Calculated properties

Task: estimate the r2SCAN meta-GGA result for Sb-doped rutile GeO₂ (P42/mnm) with 2.08% of the Ge sites substituted (7.5×10²⁰ cm⁻³) (periodic array of neutral dopants, at the undoped r2SCAN lattice, no spin-orbit coupling) (remark: the same calculation in HSE06 missed its lab check).
Answer: Fermi level above the valence band edge 3.297 eV, rise of the absorption edge 0.996 eV, optical effective mass of the electrons 0.417 m_e and unscreened plasma energy 1.57 eV

Q: What does TASK on r2SCAN geometries give for cubic SrTiO₃ (Pm-3m) with La/(La+Sr) = 3.7% (6.2×10²⁰ cm⁻³) (periodic array of neutral dopants, at the undoped r2SCAN lattice, no spin-orbit coupling) (remark: the same calculation in HSE06 missed its lab check; forms that distort the whole host were lower)?
A: The Fermi level above the valence band edge is 2.890 eV, the optical effective mass of the electrons is 0.755 m_e and the unscreened plasma energy is 1.07 eV.

Task: estimate the LAK on r2SCAN geometries result for cubic SrTiO₃ (Pm-3m) doped with H on 2.08% of the O sites (1.0×10²¹ cm⁻³) (periodic array of neutral dopants, at the undoped r2SCAN lattice, no spin-orbit coupling) (remark: the same calculation in HSE06 missed its lab check).
Answer: Fermi level above the valence band edge 2.788 eV, optical effective mass of the electrons 0.809 m_e and unscreened plasma energy 1.34 eV

Q: What does r2SCAN meta-GGA give for Cl-doped MgZnO₂ (Pmc2₁) with 1.56% of the O sites replaced by Cl (6.6×10²⁰ cm⁻³) (ordered alloy, periodic array of neutral dopants, site beside 2 Mg and 2 Zn, at the undoped r2SCAN lattice, site symmetry m, no spin-orbit coupling) (remark: the same calculation in HSE06 missed its lab check; another form is close in energy, and other methods may prefer it)?
A: The Fermi level above the valence band edge is 3.426 eV, the rise of the absorption edge is 0.775 eV, the optical effective mass of the electrons is 0.442 m_e and the unscreened plasma energy is 1.44 eV.